Calculated properties

Fe7Ni2 in P-3m1, interstitial P / r²SCAN / partial atomic volume of a single added P atom 16.8 Å³ / difference in total cell magnetic moment (with minus without one interstitial P atom) -1.21 Bohr magnetons
MAX-phase Zr2GaC, interstitial P atom (P_i) / r²SCAN (remark: with one Ga atom pushed out of its site) / partial atomic volume of a single added P atom -1.0 Å³
Ti8C3N2 in C2/m, No. 12, interstitial P atom (P_i) / r²SCAN (remark: with one N atom pushed out of its site) / partial atomic volume of a single added P atom 13.5 Å³
zircon-type YAsO4 in I41/amd, interstitial P / r²SCAN / partial atomic volume of a single added P atom 12.5 Å³ / difference in total cell magnetic moment (with minus without one interstitial P atom) 1 Bohr magnetons
lutetium molybdate in Pbcn, No. 60, interstitial P atom (P_i) / r²SCAN / partial atomic volume of a single added P atom -23.7 Å³ / difference in total cell magnetic moment (with minus without one interstitial P atom) 1 Bohr magnetons
Ta3Al2C in P4132, No. 213, interstitial P atom (P_i) / r²SCAN / partial atomic volume of a single added P atom 15.5 Å³ / difference in total cell magnetic moment (with minus without one interstitial P atom) 0.00 Bohr magnetons
Ni7B3 in P63mc, No. 186, interstitial P atom (P_i) / r²SCAN (remark: with one B atom pushed out of its site) / partial atomic volume of a single added P atom 15.0 Å³
Nb4N5 in I4/m, No. 87, interstitial P atom (P_i) / r²SCAN (remark: with one Nb atom pushed out of its site) / partial atomic volume of a single added P atom 6.5 Å³
Fe7InN2 in Fm-3m, No. 225, interstitial P atom (P_i) / r²SCAN / partial atomic volume of a single added P atom 10.8 Å³ / difference in total cell magnetic moment (with minus without one interstitial P atom) -1.26 Bohr magnetons
Ti2SiC MAX phase, interstitial P atom (P_i) / r²SCAN / partial atomic volume of a single added P atom 9.5 Å³ / difference in total cell magnetic moment (with minus without one interstitial P atom) 0.00 Bohr magnetons
V5C2 in C2/c, No. 15, interstitial P atom (P_i) / r²SCAN (remark: with one C atom pushed out of its site) / partial atomic volume of a single added P atom 13.7 Å³
Ge2AsTe6 in C2/c, No. 15, interstitial P atom (P_i) / r2SCAN+rVV10 / partial atomic volume of a single added P atom 62.3 Å³ / difference in total cell magnetic moment (with minus without one interstitial P atom) 0.00 Bohr magnetons
C49 HfSi2 in Cmcm, interstitial P / r²SCAN (remark: with one Si atom pushed out of its site) / partial atomic volume of a single added P atom 14.6 Å³
ruthenium sesquisilicide in Pbcn, No. 60, interstitial P atom (P_i) / r²SCAN / partial atomic volume of a single added P atom 9.0 Å³ / difference in total cell magnetic moment (with minus without one interstitial P atom) 0.00 Bohr magnetons